{"compound": "trigonal ordered Ge0.875Si0.125", "space_group": "P3m1", "system": "substitutional Bi on the Si site (BiSi), substitution level 1/4", "method": "PET-OMAD-S (machine-learned potential)", "substitutional energy [eV]": 1.02}
{"compound": "monoclinic ordered MoSe0.25S1.75", "space_group": "Cm", "system": "neutral antisite Se on the S sublattice (SeS) (site 2 of 7), 24-atom cell, μi = μi(pure element)", "method": "r²SCAN+rVV10", "remark": "doubtful: it includes the strain energy of another functional's geometry", "formation energy [eV]": 0.55}
{"compound": "trigonal Cd6SSe3Te2", "space_group": "P3m1", "system": "substitutional Ga on the Cd site (GaCd) (site 6 of 6), with 5.56% gallium", "method": "r²SCAN", "a [Å]": 4.415, "cell length c [Å]": 21.52, "⟨dNN⟩ (dopant site, 4-fold coordination) [Å]": 2.604, "ΔV_atom/V_atom [%]": -0.237}
{"compound": "trigonal MoSeS", "space_group": "P-3m1", "system": "2D slab, 4-layer stack", "method": "PBE", "CBM depth below vacuum [eV]": 4.66}
{"compound": "rock-salt YBi", "space_group": "Fm-3m", "system": "(001) surface, 9.4 Å film", "method": "PBEsol", "N(E) within ~0.2 eV of EF [states/eV per atom]": 0.148}
{"compound": "orthorhombic ZrPtGe2", "space_group": "Pmn2_1", "method": "PBE", "average volume per atom [Å3/atom]": 18.1}
{"compound": "CdZnTe2", "system": "(11-20) film, about 9 Å thick ({110} on the underlying cubic axes)", "method": "PBEsol", "ionization potential [eV]": 5.26}
{"compound": "orthorhombic Sb2Se3", "space_group": "Pnma", "system": "2D slab, 1-layer slab", "method": "rev-vdW-DF2", "mean nearest-neighbor separation [Å]": 2.728, "distance between the outermost atomic planes [Å]": 6.293, "a [Å]": 4.013, "cell parameter along the b axis [Å]": 9.793}
{"compound": "trigonal Al3P2As", "space_group": "P3m1", "system": "substitutional Te on the As site (TeAs), substitution level 1/4", "method": "PBE", "remark": "doubtful", "total spin magnetic moment of the cell [Bohr magnetons]": 0.111, "maximum local spin moment [Bohr magnetons]": 0.002}
{"compound": "orthorhombic ordered Mg0.5Zn0.5O", "space_group": "Pmc2_1", "system": "neutral O vacancy (VO) (site 1 of 2), 32-atom cell, μi = μi(pure element)", "method": "vdW-DF-C09", "remark": "doubtful: it includes the strain energy of another functional's geometry", "formation energy [eV]": 5.17}
{"compound": "Cs2PbGeI6", "space_group": "Fm-3m", "method": "PET-OMat-S (machine-learned potential)", "average volume per atom [Å3/atom]": 47.6}
{"compound": "monoclinic LiAsSe2", "space_group": "Cc", "system": "(010) surface plane, 13.5 Å thick", "method": "PBEsol", "CBM depth below vacuum [eV]": 4.62}
{"compound": "rhombohedral LaAlO3", "space_group": "R-3c", "measured": "formation enthalpy -3588 kJ/mol for La2Al2O6, or -3.7185 eV/atom (298 K)", "method": "PBE", "enthalpy of formation [eV/atom]": -3.32}
{"compound": "tetragonal LiAgCl2", "space_group": "I4_1/amd", "system": "substitutional K on the Ag site (KAg), substitution level 1/8", "method": "SevenNet-l3i5 (machine-learned potential)", "substitutional energy [eV]": -2.76}
{"compound": "B20 PtAl", "space_group": "P213", "system": "Sn substituting for Al, 1 in 16", "method": "PBE", "N(E) within ~0.4 eV of EF [states/eV per atom]": 0.138}
{"compound": "rutile SnO2", "system": "(100) surface plane, 7.2 Å thick", "measured": "SnO2 (P42/mnm): ionisation energy 8.6 eV", "method": "PBEsol", "ionization potential [eV]": 8.00}
{"compound": "La3Sn7", "space_group": "Cmmm", "system": "(100) surface, 6.8 Å film", "method": "PET-OMat-S (machine-learned potential)", "surface energy [J m-2]": 0.73}
{"compound": "orthorhombic ordered W0.75Mo0.25S2", "space_group": "Pmm2", "system": "neutral S vacancy (VS) (site 4 of 4), 24-atom cell, μi = μi(pure element)", "method": "PBEsol", "remark": "doubtful: it includes the strain energy of another functional's geometry", "formation energy [eV]": 3.25}
{"compound": "tetragonal KMgBi", "space_group": "P4/nmm", "system": "(100) surface plane, 9.7 Å thick", "method": "r²SCAN", "CBM depth below vacuum [eV]": 2.63}
{"compound": "trigonal Zr2TaC3", "space_group": "P-3m1", "system": "(10-10) surface plane, 5.6 Å thick", "method": "r²SCAN", "surface energy [J m-2]": 3.42}
{"compound": "tetragonal AuCuAl4", "space_group": "I422", "method": "PET-OMat-S (machine-learned potential)", "enthalpy of formation [eV/atom]": -0.17}
{"compound": "hexagonal WCr2P3", "space_group": "P-6m2", "method": "PBE", "remark": "doubtful: it includes the strain energy of another functional's geometry", "enthalpy of formation [eV/atom]": -0.46}
{"compound": "orthorhombic CdMgZn2O4", "space_group": "Amm2", "method": "MACE-MPA-0 (machine-learned potential)", "incompressibility [GPa]": 96}
{"compound": "AlInGa2S6", "space_group": "R3", "method": "PW91", "remark": "doubtful: it includes the strain energy of another functional's geometry", "ΔH_mix relative to InGaS3 (R3c) and AlGaS3 (R3c) [meV/atom]": 1.537}
{"compound": "half-Heusler ScNiSb", "space_group": "F-43m", "system": "neutral Sc-on-Ni antisite, 24-atom cell", "method": "r²SCAN+rVV10", "remark": "doubtful", "total spin magnetic moment of the cell [Bohr magnetons]": 0.407, "maximum local spin moment [Bohr magnetons]": 0.070}
{"compound": "orthorhombic ordered Ge0.5Sn0.5O2", "space_group": "Cmmm", "system": "(100) surface plane, 13.1 Å thick", "method": "revTPSS", "ionization potential [eV]": 8.03}
{"compound": "trigonal Cd3Zn3Se2Te4", "space_group": "P3m1", "system": "neutral Se vacancy (VSe) (next to 3 Cd and 1 Zn), 36-atom cell, μi = μi(pure element)", "method": "SevenNet-0 (machine-learned potential)", "formation energy [eV]": 2.78}
{"compound": "Sn2GeSe6", "system": "2D slab", "method": "HSEsol", "ionization potential [eV]": 6.30}
{"compound": "trigonal IrRh2", "space_group": "P-3m1", "system": "(11-20) surface plane, 4.1 Å thick", "method": "MACE-MPA-0 (machine-learned potential)", "surface energy [J m-2]": 2.51}
{"compound": "monoclinic W2MoS3Se3", "space_group": "Cm", "method": "PBE+D3(BJ)", "average interlayer spacing [Å]": 6.219}
{"compound": "Cu3TaSe4", "space_group": "P-43m", "method": "PBEsol", "ε∞ (isotropic average)": 7.426, "directionally averaged long-wavelength refractive index": 2.725, "birefringence Δn (ne − no)": 0.000}
{"compound": "LiRuIn2", "space_group": "Fm-3m", "system": "neutral Li vacancy, 32-atom cell", "method": "r²SCAN+D3(BJ)", "N(E) within ~0.4 eV of EF [states/eV per atom]": 0.442}